Q: What does r2SCAN+rVV10 give for VI₂ [Fd3̄m, cubic]?
A: The maximum local moment m_max is 2.66 Bohr magnetons, the magnetization is 0.00 T and the energy by which FM order is favored over the best competing order is -5 meV per magnetic atom.

Q: What does PBE+U give for CsCr₂F₆ [Imma, orthorhombic]?
A: The maximum local moment m_max is 3.10 Bohr magnetons, the magnetization is 0.53 T and the energy by which FM order is favored over the best competing order is 4 meV per magnetic atom.

Q: What does r2SCAN+U give for RbNiPO₄ [Pna2₁, orthorhombic]?
A: The maximum local moment m_max is 1.69 Bohr magnetons, the magnetization is 0.00 T and the energy by which FM order is favored over the best competing order is -4 meV per magnetic atom.

Q: What does r2SCAN+U give for Na₃Cr₂Ti₃O₁₀ [P2/m, monoclinic]?
A: The maximum local moment m_max is 2.76 Bohr magnetons, the magnetization is 0.00 T and the energy by which FM order is favored over the best competing order is -112 meV per magnetic atom.